r2SCAN gives the (Vac_Ga + In_Ga) complex in beta-Ga2O3 in C2/m (most stable geometry for each charge state) (remark: the supercell may bias an open shell's anisotropy; not checked against measurements) a lowest principal value of the force dipole tensor at defect charge q = -1, Fermi level at the top of the valence band (positive when it dilates the crystal) of 0.0 eV, an intermediate principal value of the elastic dipole tensor (positive = expansive) for charge state -1, Fermi level at the VBM of 6.0 eV and a largest principal value of the elastic dipole tensor in charge state -1 with the Fermi level at the VBM (positive for lattice expansion) of 12.8 eV.
CCSD(T)//ωB97X-D3(BJ) predicts that the dissociative (e,2e) ionization of gas-phase W(NH2)2 to NH2⁺ and neutral W(NH2) (remark: not checked against measurements; a ground state's spin is unsure) has a reaction threshold energy from thermochemistry at 0 K of 15.01 eV.
LAK on r²SCAN geometries gives InGaZnO4 (R3m) with Ti on 4% of the Ga sites (4.9×10²⁰ cm⁻³) (crystal with Ga and Zn in separate layers, periodic array of neutral dopants, at the undoped r2SCAN lattice, no spin-orbit coupling) (remark: not checked against measurements) a calculated undoped host band gap of 1.980 eV.
r²SCAN+rVV10 gives a freestanding ZrO2 membrane with (101) faces and 8 cation layers, derived from the polar oIII polymorph (Pca2_1) (polar c axis, 1 O replaced by 2 F apiece on each surface per 37 Å² cell, faces labeled by the as-cut polarization) (remark: not checked against measurements; the film left that phase as it relaxed, and what it became depends on the search) a surface excess stress per side of the slab, parallel to the 5.06 Å cell axis (negative if compressive) of -2.18 N/m, a half the slab's total excess 2D stress perpendicular to the 5.06 Å lattice vector (tensile positive) of 1.48 N/m and a per-face excess shear stress magnitude along the 5.06 Å cell vector of 0.03 N/m.
r²SCAN + T-matrix predicts that the Ni_Al defect in alpha-Al2O3 (q = -1, 2 unpaired spins) (remark: not checked against measurements; the defect's scattering is probably a little low; a weak resonance can come from the cell's size; leaves out scattering by the defect's spin or reorientation) has a ν_res for phonon scattering of 6.0 THz.
r2SCAN predicts that a Ga atom (neighbours O at 1.81, 1.84 and 1.87 Å; nearest metal Ga at 2.87 Å; 1.84 Å from the defect) with the most spin in its sphere at an O vacancy (charge +1; the missing O was bonded to 1 In, 2 Ga and 1 Zn; nearest metals Ga at 1.8 Å, Zn at 2.1 Å, In at 2.3 Å, Ga at 2.3 Å and Ga at 3.4 Å) in amorphous InGaZnO4 (remark: a learned potential made the glass; it may ionize in a larger cell; this form is never the stable one in HSE06) has a s-channel spin population in the atom's projector augmented-wave sphere of 0.081 electrons, a p spin population ρp inside the atom's PAW sphere of 0.079 electrons and a l = 2 spin population in the atom's PAW augmentation sphere of 0.008 electrons.
B2GP-PLYP-D3(BJ)//ωB97X-D3(BJ) predicts that the gas-phase dissociative electron attachment e⁻ + C6H5Cl → Ph + Cl⁻ (parent molecule: chlorobenzene) (remark: not checked against measurements) has a reaction threshold energy from thermochemistry at 0 K of 0.62 eV.
rev-vdW-DF2 predicts that the reaction cyclo[C(CH(CH3)2)CHCH2C(CH3)CHCH]* → cymene* + H* on Ru(10-15) (cymene: p-cymene) has a carbon-hydrogen distance in the activated complex (bond being broken) of 1.26 Å, an abs(ν_imag) at the TS, rigid slab of 132 cm-1, a net QTAIM charge on the adsorbate in the transition state of -0.22 e and a change in forward activation energy on including zero-point energy of -0.10 eV.
RPBE//rev-vdW-DF2 predicts that the reaction Al(CH3)* → Al* + CH3* on Al/Sc-terminated Al3Sc(111) precovered with 9.5 C per nm² (A = 1.16 nm²) (remark: this method puts whole depositions too far uphill; the surface itself rearranges; the layer rearranges into a higher form than its reference, and a lower one may exist; the layer rearranges into a lower form than its reference; an adsorbed state may be short-lived; the layer has a lower arrangement that the search missed; may include a further rebuilding of the surface; the products may have a lower form, or attract) has a ΔEr (each adsorbed species calculated separately) of 1.18 eV.
rev-vdW-DF2//r²SCAN+rVV10 gives the reaction SiMe2(nBu)(NMe2) → SiC8H21N(H)* (in which the surface's O-H bond parts, with what it took from the surface in brackets; SiMe2(nBu)(NMe2) = butyl(dimethylamino)dimethylsilane) on amorphous SiO2 with 4.1 OH per 100 Å² of surface (supercell area of 1.45 nm²) (remark: not checked against measurements; one patch of a glass that a learned potential made; the slab has a lower form) a reaction energy with the products still adsorbed, referenced to the separated reactants of -1.49 eV.
rev-vdW-DF2 gives adsorbed CH3C(O)CC(CH3)O on Mo(110) a total net Bader charge summed over the adsorbate atoms of -1.72 e, an adsorption-induced work function change at a coverage of one adsorbate per 1.12 nm² of -0.60 eV and a largest harmonic frequency of the adsorbed species of 3035 cm-1.
scalar-relativistic Hartree-Fock gives an isolated neutral Si–Te atom pair (lowest state found, impact parameter b = 0, vs. Ecm) (remark: not checked against measurements) a distance of closest approach at 1 eV of 1.844 Å, a distance of closest approach at 3 eV of 1.767 Å, a distance of closest approach at 10 eV of 1.602 Å, a distance of closest approach at 30 eV of 1.371 Å, a distance of closest approach at 100 eV of 1.059 Å and a distance of closest approach at 300 eV of 0.804 Å.
r2SCAN predicts that Pt_Si at the 60° perfect dislocation in Si in Fd-3m (Burgers vector 1/2⟨110⟩, line along ⟨110⟩, glide plane (111), core structure: glide set, with a 5/7 ring and its core atoms paired along the line, one defect per 15.4 Å of line) (remark: not checked against measurements) has a charge transition level ε(+1/0) in the bulk, relative to the VBM of 0.25 eV and a charge transition level ε(0/-1) in the bulk, relative to the VBM of 0.66 eV.
PBEsol gives the band of the O-C stretch of CH3 bonded to O (3 modes per cell) at the reacting site after the step N-H* + Hf(OMe)4 → N-Hf(OMe)3* + MeOH on β-Si3N4(0001) with 6.0 NH2/nm² and 6.0 NH/nm² (simulation cell of 1.5 nm²) (remark: the product may have lower forms) a bond length averaged over the stretching bonds of 1.393 Å.
transition-state theory on r²SCAN+rVV10 gives tetrakis(dimethylamido)hafnium adsorbed on a full inhibitor layer of pyridine (bound by pyridine → C5H4N* + H*; 3.8 per nm²) on bare TiSi2 (C54) (001) (supercell area of 1.57 nm²) (remark: not checked against measurements; the slab has a lower form; with estimated vibrations) an Arrhenius activation energy Ea,des for desorption of the intact molecule, T = 250 °C of 0.63 eV, a log10(ν_des / s⁻¹) for desorption of the intact molecule at 250 °C of 19.1, a log10(k_des/s⁻¹) for molecular desorption at 150 °C of 11.6 and a log10(k_des/s⁻¹) for molecular desorption at 250 °C of 13.0.
PBEsol ΔSCF on r²SCAN+rVV10 geometries gives a C atom (in C6H18HfN3; bonded to 3 H and N; one of 6 alike) of reacted Hf(NMe2)4 (split into C6H18HfN3 (on Hf and O) and C2H7N (with H from the slab, with no bond to the surface)) on hydroxylated monoclinic HfO2(-111) surface (2.3 terminal OH/nm², 2.3 bridging OH/nm²) (surface coverage 0.76 nm⁻²) (remark: its lab check passed, but had no case like this; other products may be lower) a C 1s core-level binding energy (CLBE, from the surface's pre-adsorption vacuum level, aligned to one measured peak) of 290.60 eV.
ωB97M-V//ωB97X-D3(BJ) gives gaseous SiH(NEt2)2 (name: bis(diethylamido)hydridosilicon) (remark: not checked against measurements) a vertical ionisation energy (VIE) of 6.44 eV, an adiabatic ionisation energy of 5.10 eV, a vertical first electron affinity of 0.32 eV, an electron affinity (adiabatic) of 1.18 eV and a vertical photodetachment energy of the anion of 1.98 eV.
harmonic transition-state theory on RPBE//rev-vdW-DF2 gives the reaction Nb(Cp)* → Nb(cyclo[CCHCHCHCH])* + H* on Si-terminated NbSi2(10-12) (remark: the barrier may be too low, as DFT didn't follow the whole path) a log10 of the forward rate coefficient in s⁻¹ at 200 °C of -4.8, a log10 of the forward rate coefficient in s⁻¹ at 300 °C of -1.8, a log10 of the forward rate coefficient in s⁻¹ at 400 °C of 0.3 and a log10 of the backward rate constant in site⁻¹ s⁻¹ at 300 °C and unit coverages of 1.3.
transition-state theory on rev-vdW-DF2 with r²SCAN+rVV10's prefactor gives a single Ga adatom on bare GaN(10-10) (remark: the same calculation in r2SCAN+rVV10 missed its lab check on barriers; the prefactor is assumed, and may be tenfold off) a hop frequency per pathway in the easiest direction at 25 °C of 8.3e+07 s⁻¹, a hop frequency per pathway in the easiest direction at 100 °C of 7.1e+08 s⁻¹, a hop frequency per pathway in the easiest direction at 250 °C of 8.3e+09 s⁻¹ and a hop frequency per pathway in the easiest direction at 400 °C of 3.2e+10 s⁻¹.
LAK on r²SCAN geometries gives an In atom (neighbours O at 2.13, 2.14, 2.15 and 2.20 Å; nearest metal Ga at 3.12 Å; 1.36 Å from the defect) at an O vacancy (charge +1; the missing O was bonded to 1 In and 2 Ga; nearest metals In at 1.4 Å, Ga at 1.8 Å, Ga at 3.2 Å, Ga at 3.3 Å and Ga at 3.4 Å) in amorphous In-Ga-Zn oxide (In:Ga:Zn = 1:4:1) (remark: not checked against measurements; a learned potential made the glass; the isotropic part lacks core polarization; this form is never the stable one in HSE06) an A_iso(¹¹⁵In) of 1807 MHz, a smallest-magnitude principal value of the ¹¹⁵In hyperfine tensor of 1739 MHz, an intermediate-magnitude principal value of the ¹¹⁵In hyperfine tensor of 1744 MHz and a largest-magnitude principal value of the ¹¹⁵In hyperfine tensor of 1939 MHz.
r²SCAN+rVV10 predicts that tetragonal (P42/nmc) Hf0.5Zr0.5O2 with Sc on 6.25% of the cation sites and compensating vacancies on 1.56% of the O sites (clamped to the polar phase's (001) plane at -3% biaxial strain, in its own lowest orientation, one quasi-random Hf15Zr15Sc2O63 cell) has an effective CN of Sc of 6.4, an average bond distance of Sc to its bonded neighbors of 2.135 Å, an effective CN of Hf of 6.6, an average bond distance of Hf to its bonded neighbors of 2.121 Å, an effective CN of Zr of 6.8 and an average bond distance of Zr to its bonded neighbors of 2.143 Å.
rev-vdW-DF2 predicts that cyclo[CH2CH2CHCHCH](ads) on Al3Ti(110), Al-terminated (remark: this method missed its lab check) has an energy of formation from CH4(g) and H2(g) of 4.65 eV.
optB88-vdW//rev-vdW-DF2 predicts that the surface reaction SiH3F* → SiH3* + F* on the Si-terminated MnP-type RhSi(011) surface (axes b < a < c) (remark: not checked against measurements) has a ΔEr (each adsorbed species calculated separately) of -0.98 eV.
harmonic transition-state theory on optB88-vdW//rev-vdW-DF2 predicts that the dissociation of adsorbed BO into adsorbed B and O on Al-terminated Al3Ta(110) (remark: the same calculation in rev-vdW-DF2 missed its lab check on barriers) has a log10 of the forward rate coefficient in s⁻¹ at 200 °C of -2.1, a log10 of the forward rate coefficient in s⁻¹ at 300 °C of 0.4, a log10 of the forward rate coefficient in s⁻¹ at 400 °C of 2.2 and a log10 of the backward rate constant in site⁻¹ s⁻¹ at 300 °C and unit coverages of 6.7.